Simulation summary

| Compound | Space group | System | Theory | Remark | Result |
|---|---|---|---|---|---|
| tetragonal AlCu2Pt | I-4m2 | - | hybrid DFT (HSE06) | - | theoretical band gap 0.00 eV |
| B1 cadmium selenide | - | As dopant on a Se site, 1 in every 27 substituted | DFT (r2SCAN) | - | theoretical gap between filled and empty levels 0.000 eV |
| tetragonal ordered Ta0.5Nb0.5TiAl2 | I4/mmm | - | BEEF-vdW | doubtful: it includes the strain energy of another functional's geometry | energy of mixing from TiNbAl2 and TaTiAl2 in the P4/mmm structure 0.938 meV/atom |
| orthorhombic Ir5V3 | Amm2 | - | optB88-vdW | - | theoretical band gap 0.00 eV |
| Au3Cu | Pm-3m | Nb substituting for Cu, 1 in 8 | optPBE-vdW | - | density of states within about 0.4 eV of the Fermi level 0.441 states/eV per atom |
| monoclinic CdS7Zn6 | C2 | neutral Cu at an interstitial site, 28-atom cell, μi = μi(pure element) | MACE-MPA-0 (machine-learned potential) | - | formation energy 1.44 eV |
| rutile ruthenium dioxide | - | Re dopant on a Ru site, 1 in every 8 substituted | r2SCAN-L | doubtful: the cells may be in different spin or electronic states, so their differences needn't come from the stated change | density of states within about 0.4 eV of the Fermi level 0.602 states/eV per atom; spin polarisation near the Fermi level 3.10 %; net spin moment of the cell 0.821 μB; largest spin moment on one atom 0.933 μB |
| (100) tetragonal CuNpOP surface | P4/nmm | d_slab = 3.7 Å | DFT (PBEsol) | - | mean distance to the nearest neighbour 2.214 Å; distance between the film's outermost nuclei 2.251 Å; shortest distance between two atoms 2.183 Å |
| tetragonal Al5Cu4Ni | P4/mmm | - | OFR2 | - | density of states within about 0.2 eV of the Fermi level 0.223 states/eV per atom |
| La2YRhPd2Sn3 | - | (010) film, about 13 Å thick ({10-10} on the underlying hexagonal axes) | hybrid DFT (HSE06) | - | density of states within about 0.2 eV of the Fermi level 0.363 states/eV per atom |
| iron tetraphosphide | - | slab model of the (110) surface, slab thickness of about 9 Å | hybrid DFT (HSE06) | - | electron affinity 4.27 eV |
| Pd3Bi | Pmma | - | AM05 | doubtful: it includes the strain energy of another functional's geometry | formation energy -0.23 eV per atom |
| trigonal NTi6 | P-31m | neutral Ti interstitial, 28-atom supercell | DFT (r2SCAN) | - | density of states within about 0.4 eV of the Fermi level 0.849 states/eV per atom |
| (110) orthorhombic CoCrP2 surface | Pmc21 | d_slab = 8.2 Å | DFT (PBEsol) | - | net magnetic moment 0.26 μB per atom |
| tetragonal AlFe2Ti | P4/mmm | Cd dopant on an Al site, dopant: Cd, 25% | PBEsol+DMFT | - | largest lasting moment of a d shell in the paramagnet 0.488 μB; largest instantaneous moment of a d shell 1.745 μB |
| orthorhombic Ag2CdS2Se2Si | Fmm2 | - | MGGAC | - | theoretical band gap 1.48 eV |
| orthorhombic ordered Pt2ZnIn0.5Ga0.5 | Amm2 | - | PET-OMAD-S (machine-learned potential) | - | volume 15.0 Å³ per atom |
| (100) tetragonal MoV8 surface | I4/mmm | d_slab = 13.4 Å | DFT (PBEsol) | - | density of states within about 0.2 eV of the Fermi level 1.257 states/eV per atom |
| orthorhombic AsBaIn | Pnma | - | vdW-DF2 | - | density of states within about 0.4 eV of the Fermi level 0.211 states/eV per atom |
| hexagonal CHfTeZr | P63mc | neutral antisite Hf on the Zr sublattice, 32-atom cell, μi = μi(pure element) | hybrid DFT (HSE06) | doubtful: it includes the strain energy of another functional's geometry | formation energy 0.27 eV |
| (010) orthorhombic Ca2Se4Sn surface | Pbam | d_slab = 17.5 Å | hybrid DFT (HSE06) | - | electron affinity 4.42 eV |
| rhombohedral Ge4Si9Sn | R3m | - | TM | - | density of states within about 0.4 eV of the Fermi level 0.090 states/eV per atom |
| PtSSe | - | I dopant on a Se site in a sheet, 1 in every 12 substituted | mBEEF | doubtful | work function 5.32 eV |
| Pt3Cu | R-3m | (11-20) surface, 6.8 Å film | optPBE-vdW | - | density of states within about 0.2 eV of the Fermi level 1.408 states/eV per atom |
| Au2Ba3Ge4 | - | slab model of the (001) surface, about 9 Å thick, orientation given in the ordered crystal's axes, with strontium in place of the outermost barium | TM | - | density of states within about 0.2 eV of the Fermi level 0.704 states/eV per atom |
| TaSeS | Pm | - | PET-MAD-S 1.6 (machine-learned potential) | doubtful: it includes the strain energy of another functional's geometry | energy of mixing from TaSe2 and TaS2 in the R3m structure -1.070 meV/atom |
| tetragonal AgCaSr | I4mm | - | DFT (PBEsol) | - | density of states within about 0.2 eV of the Fermi level 0.863 states/eV per atom; mean Fermi velocity 4.143 10⁵ m/s |
| (100) tetragonal ordered Mg0.5Cd0.25Zn0.25O surface | I-42m | d_slab = 7.1 Å | DFT-LDA | - | ionization potential 6.29 eV |
| rhombohedral Al2MgSe4 | R-3m | two-dimensional crystal, number of layers: 1 | r2SCAN+D4 | - | ionization potential 5.17 eV |
| (10-10) hexagonal Fe2Ge surface | P-62m | d_slab = 5.7 Å | DFT (r2SCAN) | - | mean distance to the nearest neighbour 2.474 Å; distance between the film's outermost nuclei 4.199 Å; shortest distance between two atoms 2.403 Å |
| orthorhombic In2TiV3 | Amm2 | - | rSCAN | doubtful: it includes the strain energy of another functional's geometry | formation energy -0.01 eV per atom |
| D022 vanadium trialuminide | I4/mmm | Ag dopant on an Al site (site 1 of 2), 1 in every 27 substituted | DFT (PBEsol) | - | density of states within about 0.4 eV of the Fermi level 0.391 states/eV per atom |